DFT results

crystal, space group, case, theory, remark, result
amorphous 1:4:1 indium-gallium-zinc oxide, -, "Zn atom (bonded to 4 O; 3.42 Å from the defect) at an O vacancy (charge +2; the missing O was bonded to 1 In and 2 Ga; nearest metals Ga at 2.6 Å, In at 2.7 Å, Ga at 3.1 Å, Ga at 3.3 Å and Zn at 3.4 Å)", r2SCAN, such values missed their lab check; a learned potential made the glass; includes a lasting rearrangement of the glass, ⁶⁷Zn quadrupolar coupling constant C_Q 22.2 MHz; EFG asymmetry parameter η 0.67
bare C54-TiSi2(001), -, "F atom (in F4W; bonded to W, and to Ti of the surface; one of 2 alike) of reacted WF6 (split into F4W (on Si and Ti), F (on Si and Ti) and F (on Ti)), coverage 0.64 per nm²", r²SCAN ΔSCF on r²SCAN+rVV10 geometries, "its lab check passed, but had no case like this; the thin slab distorts; the surface is metastable, as it has a lower form; other products may be lower", "EB(F 1s) (EF = 0, calibrated to one experimental line) 685.32 eV"
a-Al2O3 functionalized with OH at 7.2 groups/nm², -, "C atom (in C2H5Zn; bonded to 3 H and C) of reacted ZnEt2 (split into C2H5Zn (on O) and C2H5 (on Al)), coverage 0.45 × 10¹⁴ cm⁻²", r²SCAN ΔSCF on r²SCAN+rVV10 geometries, "its lab check passed, but had no case like this; one small patch, and a learned potential made the glass; the surface is metastable, as it has a lower form; other products may be lower", C 1s XPS peak position on a binding-energy scale zeroed at the adsorbate-free surface's vacuum level and calibrated with one measured line 289.51 eV
amorphous In-Ga-Zn oxide (In:Ga:Zn = 3:1:2), -, "O atom (bonded to 1 In, 1 Ga and 1 Zn at 1.83 to 2.25 Å), defect-free, quenched sample 6", r²SCAN with semicore states, such values missed their lab check; a learned potential made the glass, ¹⁷O QCC (C_Q) 5.27 MHz
gas-phase reaction Zr(OiPr)4 → ZrH(OiPr)3 + Me2CO, -, -, PBE0-D3(BJ), not checked against measurements, "molar enthalpy of reaction, Δ_rH_m, at 298 K 217.2 kJ mol⁻¹; reaction entropy change at 298 K, 1 bar 160 J/(mol K)"
amorphous In-Ga-Zn oxide (In:Ga:Zn = 1:2:1), -, "In atom (neighbours O at 2.05, 2.09, 2.21, 2.23 and 2.35 Å; nearest metal Ga at 2.97 Å; 5.24 Å from the defect) at an O vacancy holding one H (charge 0; as H on metal; the missing O was bonded to 1 In, 2 Ga and 1 Zn; nearest metals Ga at 1.7 Å, In at 1.8 Å, Ga at 2.1 Å, Zn at 2.6 Å and Zn at 3.6 Å)", r2SCAN, not checked against measurements; a learned potential made the glass; this method's Ga and In couplings were 30 to 70% too small in two measured radicals; the isotropic part lacks core polarization; this form is never the stable one in HSE06, ¹¹⁵In isotropic hyperfine coupling constant 163 MHz; A_min(¹¹⁵In) (hyperfine principal value of smallest magnitude) 159 MHz; principal value of A(¹¹⁵In) with the second-largest magnitude 160 MHz; principal ¹¹⁵In hyperfine coupling constant of greatest magnitude 169 MHz
the aqueous cleavage of the Si-N bond of Si(NHSiH3)2(NH2)-NH2 (a cluster model of silicon nitride) by HF with H3O⁺, -, "3 further explicit waters, etchant at 1 mol/L, its parts already together, associative path", LC-ωPBE-D3(BJ)/SMD//B3LYP-D4, this method missed its lab check, "ΔG of the reactant complex vs. separated reactants (25 °C) -32.1 kJ mol⁻¹; Gibbs free energy of the first transition state (Si-F bond formation and 2 H transfers) relative to the separated reactants at 25 °C -15.8 kJ mol⁻¹; Gibbs free energy of the first intermediate (adduct) relative to the separated reactants at 25 °C -58.4 kJ mol⁻¹; G_rel of intermediate 2 (adduct, 25 °C, reference: reactants at infinite separation) -101.9 kJ mol⁻¹; relative Gibbs energy of the post-reaction complex (25 °C, separated reactants as zero) -150.3 kJ mol⁻¹"
gaseous Al(C5Me5)Me, -, name: methyl(pentamethylcyclopentadienyl)aluminium, ωB97M-V//ωB97X-D3(BJ), -, Al 3s character of the vertically ionized orbital 36 %; Al 3p character of the vertically ionized orbital 28 %; C 2p character of the vertically ionized orbital 23 %; C 2s character of the vertically ionized orbital 5 %; fraction of the vertically ionized orbital outside the occupied free-atom shells 5 %; root-mean-square radius of the orbital emptied on vertical ionisation 2.1 Å
"m-ZrO2 (100) slab in vacuum (P21/c, 6 cation layers)", -, "surface oxygen replaced by chlorine (2 Cl per O), 1 O exchanged per side per 28 Å²", one-shot HSE06 on r²SCAN+rVV10 orbitals and geometries, not checked against measurements, "surface formation energy (mean of both faces, relative to the crystal and free HCl and H2O at 0 K) 0.90 J/m²; energy with respect to the bulk monoclinic (P21/c) phase and isolated HCl and H2O molecules at 0 K 258.4 meV per cation; oxygen-to-chlorine substitution energy of the bare film per O replaced by 2 Cl (reactant HCl, byproduct H2O, negative if favorable) -1.261 eV; change in ionization potential relative to the bare film (from the bulk VBM, averaged over both surfaces) 1.13 eV"
amorphous InGaO_x (In/Ga = 2/1), -, "Ga atom (neighbours O at 1.81, 1.83, 1.85 and 1.88 Å; nearest metal In at 3.20 Å; 3.94 Å from the defect) at an O vacancy (charge +2; the missing O was bonded to 3 In and 1 Ga; nearest metals Ga at 2.1 Å, In at 2.4 Å, In at 2.6 Å, Ga at 3.2 Å and In at 3.3 Å)", HSE06 on r²SCAN geometries, such values missed their lab check; a learned potential made the glass, ⁷¹Ga quadrupolar coupling constant C_Q -11.5 MHz; EFG asymmetry parameter η 0.50
gas-phase reaction Ir(nacnac)3 → Ir(nacnac)2 + nacnac, -, "nacnac: N,N'-dimethyl-2,4-pentanediiminato", ωB97M(2)//PBE0-D3(BJ), not checked against measurements, bond strength as the dissociation enthalpy at T = 298 K 382.5 kJ mol⁻¹
the reaction CH3NH* → CH3N* + H* on Al-terminated Al3Ti(110), -, -, harmonic transition-state theory on optB88-vdW//rev-vdW-DF2, the same calculation in rev-vdW-DF2 missed its lab check on barriers, "log₁₀ of the forward rate constant kf (s⁻¹) at 200 °C 5.6; log₁₀ of the forward rate constant kf (s⁻¹) at 300 °C 6.9; log₁₀ of the forward rate constant kf (s⁻¹) at 400 °C 7.8; common logarithm of the rate constant of the back reaction in s⁻¹ per site, at 300 °C and unit coverages 4.3"
otherwise clean Si(001)-2×1, -, "reaction SiH2Cl* → SiHCl* + H* (decomposition of an adsorbed fragment; the group's H moves to a surface Si atom that is three or more bonds from its site, and its Si atom bonds to a surface Si atom that is two bonds from its site) at the two atoms of one dimer (Si-SiH2Cl and Ge-Cl), 2.36 nm² cell", r²SCAN+rVV10, a bare dimer is flat rather than buckled in some state; its electronic state is in doubt, ZPVE correction to the activation barrier -0.10 eV
amorphous-phase InGaZnO4, -, "O atom (bonded to 1 In and 2 Ga; 2.43 Å from the defect) at interstitial H (charge -1; as H on metal; nearest metals Zn at 1.8 Å, Ga at 1.8 Å, In at 2.1 Å, In at 2.7 Å and Zn at 3.1 Å)", HSE06 on r²SCAN geometries, such values missed their lab check; a learned potential made the glass; usually not the lowest form at this charge, ¹⁷O QCC (C_Q) 5.13 MHz
t-phase Hf0.5Zr0.5O2 (space group P42/nmc) with 12.5 cation% La and 6.25 cation% W, -, "0 GPa, Hf13Zr13La4W2O64 quasirandom supercell, single configuration", r²SCAN+rVV10, "not checked against measurements; the tetragonal cell is distorted, and is tetragonal only on average", shortest cell edge in the pseudocubic setting 5.098 Å; intermediate axis length of the pseudocubic unit cell 5.200 Å; longest edge of the pseudocubic cell 5.351 Å
MoC, No. 187, "H bound to the C vacancy, H adjacent to 6 Mo and 8 C", r2SCAN, -, smallest ħω of the three localized H modes in a rigid host lattice 82 meV; second-lowest of the three local vibrational mode energies of H (host atoms fixed) 88 meV; vibrational quantum hν of H in a rigid host (stiffest of three modes) 88 meV
Nb5Pd4P4, No. 87, DFT-r2SCAN optimised crystal structure, LAK + Boltzmann transport with a constant relaxation time, the same calculation in r2SCAN missed its lab check on Hall coefficients for a constant mean free path, low-field ordinary Hall constant at 295 K for a field applied along the a direction (positive if hole-like) 0.910 ×10⁻¹⁰ m³/C; initial slope dρ_H/dB of the ordinary Hall resistivity at 295 K for B ∥ c (negative if electron-like) 11.5 ×10⁻¹⁰ m³/C; direction-averaged ordinary low-field Hall coefficient RH at 295 K (negative for electrons) 4.43 ×10⁻¹⁰ m³/C
"wz-ZnO:Li,Ga with 4.17% Li and 4.17% Ga as percentages of all cation sites", -, "0 GPa, Zn44Li2Ga2O48 quasirandom supercell, single configuration", r2SCAN, not checked against measurements, a 3.230 Å; unit-cell parameter c 5.197 Å
reaction CO* → C* + O* on Ni/Si-terminated NiSi(010) (axes b < a < c), -, -, harmonic transition-state theory on rev-vdW-DF2, this method missed its lab check on barriers, "log₁₀ of the forward rate constant kf (s⁻¹) at 200 °C 0.0; log₁₀ of the forward rate constant kf (s⁻¹) at 300 °C 2.0; log₁₀ of the forward rate constant kf (s⁻¹) at 400 °C 3.5; common logarithm of the rate constant of the back reaction in s⁻¹ per site, at 300 °C and unit coverages -5.2; log10 of the reaction probability per gas-surface collision at 300 °C -3.2"
paired La_Zr and V_O at the 180° DW on (100) in o-ZrO2 (Pca2_1), -, "with the tetragonal pattern reversed and the polar layers in register, charge +1, defect at (0, 0, 0) and (0.25, -0.25, -0.25) of the non-polar parent's cell, 3-fold O site, one defect per 51 Å² of wall, wall moving with oxygen crossing the cation plane", LDA on r²SCAN+rVV10 geometries, not checked against measurements, activation energy for motion of an equal area of pristine domain wall 0.103 eV
LiGe, No. 141, DFT-r2SCAN optimised crystal structure, PBEsol + Boltzmann transport with a constant relaxation time, the same calculation in r2SCAN missed its lab check on Hall coefficients for a constant mean free path, low-field ordinary Hall constant at 295 K for a field applied along the a direction (positive if hole-like) 7.95 ×10⁻¹⁰ m³/C; initial slope dρ_H/dB of the ordinary Hall resistivity at 295 K for B ∥ c (negative if electron-like) 3.09 ×10⁻¹⁰ m³/C; direction-averaged ordinary low-field Hall coefficient RH at 295 K (negative for electrons) 6.33 ×10⁻¹⁰ m³/C
zinc blende GaAs, No. 216, "Si_Ga center, charge +1, atom: As with 1 Si at 2.39 Å and 3 Ga at 2.49 Å, 2.4 Å from the defect", r²SCAN ΔSCF, such values missed their lab check; one k-point can split like atoms by about 0.3 eV, ΔBE(As 3d) vs. defect-free bulk 0.58 eV; initial-state contribution to the As 3d core-level shift relative to the perfect crystal 0.58 eV; core-hole screening component of the arsenic 3d XPS chemical shift vs. the defect-free crystal 0.00 eV
"C-substituted GaAs (F-43m, 1.56% C occupancy on the As site, 3.4×10²⁰ cm⁻³)", -, "periodic charge-neutral doping, pristine r2SCAN lattice constants, SOC not included", LAK on r²SCAN geometries, not checked against measurements, height of the valence-band maximum (VBM) above the Fermi energy 0.136 eV; E_CBM − EF 1.445 eV
HfCl4 on an amorphous SiO2 surface with an Si-CH3 density of 4.1 nm⁻², -, "coverage 0.69 per nm², reacted: split into HfCl3 (on O) and Cl (on Si), 1 Hf-Cl bond opened", rev-vdW-DF2//r²SCAN+rVV10, "not checked against measurements; one small patch, and a learned potential made the glass; other products may be lower", "adsorption energy with surface reaction, referenced to the gas-phase molecule (exothermic negative) -1.32 eV"